At the r²SCAN+rVV10 level, BaPbPtO3 [C2/m, #12] (remark: doubtful) shows an electron effective mass of 0.45 electron masses.

According to DFT (r2SCAN), VPb2Br6 [C2/m, #12] (remark: doubtful) has an electron effective mass of 0.76 electron masses.

According to DFT-PBEsol, Na2ScSbS4 [P2/m] has an electron effective mass of 0.83 electron masses.

At the DFT-PBEsol level, CsSeO4 [P-1, #2] shows an electron effective mass of 1.31 electron masses.

At the r²SCAN+rVV10 level, CaTlSCl [R3m] shows an electron effective mass of 1.11 electron masses.

At the DFT (LDA) level, CaZnOTe [P63mc, #186] shows an electron effective mass of 0.21 electron masses.

At the DFT (r2SCAN) level, Bi2VSbO8 [I-4, #82] (remark: doubtful: two programs disagree under PBEsol) shows an electron effective mass of 2.29 electron masses.

According to AM05, ScInAu2O6 [P2/m, #10] has an electron effective mass of 2.63 electron masses.

According to mBEEF, CdZn2SSe2 [I-4m2, #119] has an electron effective mass of 0.15 electron masses.

According to DFT-PBEsol, TiSi3C4 [Pmm2, #25] has an electron effective mass of 0.47 electron masses.

At the DFT (r2SCAN) level, CsYSe2 [R3m, #160] shows an electron effective mass of 0.54 electron masses.

At the DFT-PBEsol level, Ra3SrSe4 [Cmmm, #65] (remark: doubtful) shows an electron effective mass of 0.42 electron masses.